First-principles data

| Crystal | System | Theory | Remark | Mean reaction energy (from zero up to this coverage) [eV] |
|---|---|---|---|---|
| Rh(100) surface carrying 13.9 adsorbed bromine atoms per nm², with no termination before adsorption | reaction HBr(g) → Br(surface) + 1/2 H2(g), 1.15 nm² cell | r2SCAN+rVV10 | this method missed its lab check; a rebuilt layer, which a real surface needn't reach; its electronic state is in doubt | -0.98 |
| originally adsorbate-free Si(100) with buckled dimer rows in p(2×2) order, with 13.5 F nm⁻² added by adsorption | reaction HF(g) → F(surface) + 1/2 H2(g), 1.18 nm² cell | r2SCAN+rVV10 | this method missed its lab check on metals; a rebuilt layer, which a real surface needn't reach | -1.74 |